{"formula": "β-Ga2O3 (C2/m) with Mo on 8.33% of the Ga sites (3.2×10²¹ cm⁻³)", "case": "periodic array of neutral dopants, site beside 6 O, at the undoped r2SCAN lattice, no spin-orbit coupling", "xc": "r²SCAN", "remark": "not checked against measurements", "Mo-projected weight of the conduction-band edge [%]": 3.0, "energy of the minority-spin conduction band edge relative to the majority-spin edge [eV]": 0.036}
{"formula": "hexagonal ZnO (P63mc) in which Mo substitutes for 2.08% of the Zn (dopant concentration 8.8×10²⁰ cm⁻³)", "case": "periodic array of neutral dopants, at the undoped r2SCAN lattice, no spin-orbit coupling", "xc": "LAK on r2SCAN geometries", "remark": "not checked against measurements", "Mo-projected weight of the conduction-band edge [%]": 1.3, "energy of the minority-spin conduction band edge relative to the majority-spin edge [eV]": 0.021}
{"formula": "SnO2 (P42/mnm) with Mo on 2.08% of the Sn sites (5.7×10²⁰ cm⁻³)", "case": "periodic array of neutral dopants, at the undoped r2SCAN lattice, no spin-orbit coupling", "xc": "LAK on r2SCAN geometries", "remark": "not checked against measurements", "Mo-projected weight of the conduction-band edge [%]": 0.4, "energy of the minority-spin conduction band edge relative to the majority-spin edge [eV]": 0.005}